Formula, Space group, Case, Method, Remark, Result
tetragonal ordered AlP₀.₅As₀.₅, P4̄m2, -, WC, doubtful, electron effective mass 0.32 electron masses
trigonal ordered Ga₀.₂₅Al₀.₇₅N, P3m1, -, PET-OMat-S+D3(BJ) (machine-learned potential), -, volume 10.7 Å³ per atom
monoclinic Pb₇GeO₈, Cm, -, HSE06@PBE, -, calculated smallest direct gap 1.983 eV
Ag3Sb, Pmm2, -, LDA, -, density of states within about 0.2 eV of the Fermi level 0.272 states/eV per atom; mean Fermi velocity 9.800 10⁵ m/s
trigonal ordered Si₀.₅Ge₀.₅, P3m1, -, Tersoff (force field), -, shear modulus (Hill average) 55.88 GPa; Young's modulus (Hill average) 137.8 GPa; elastic constant C11 165.8 GPa; elastic constant C12 53.21 GPa; elastic constant C13 40.32 GPa; elastic constant C33 176.7 GPa
orthorhombic HgCd₂STe₂, Imm2, "uniaxially strained by +1.6% along [001], zero transverse strain", r²SCAN, -, mean distance to the nearest neighbour 2.726 Å; shortest distance from Te to its first shell of neighbours 2.828 Å; longest distance from Te to its first shell of neighbours 2.837 Å
trigonal ordered MoS₀.₇₅Se₁.₂₅, P3m1, -, GFN1-xTB (tight binding), doubtful: it relaxed to a cell whose proportions differ from the given one's by over 8%, volume 19.4 Å³ per atom
CaCr3Mn4O12, Im-3, -, PBE+U, -, formation energy -2.11 eV per atom
monoclinic Mo₂W₂Ge₃Si₅, Pm, "uniaxially strained by +3% along [010], zero transverse strain", PBEsol, -, mean distance to the nearest neighbour 2.603 Å; shortest distance from W to its first shell of neighbours 2.596 Å; longest distance from W to its first shell of neighbours 2.712 Å
orthorhombic IrTaSi₂, Pmc2₁, -, TPSS, -, calculated band gap 0.00 eV
orthorhombic W₃GeO₈, Pmmm, -, PBEsol, -, volume 10.8 Å³ per atom
orthorhombic ordered Sn₀.₅Si₀.₅O₂, Cmmm, "ε_[100] = +0.8%, uniaxial", PBEsol, -, "energy relative to the unstrained cell 0.706 meV/atom; uniaxial stress, positive in tension 3.197 GPa"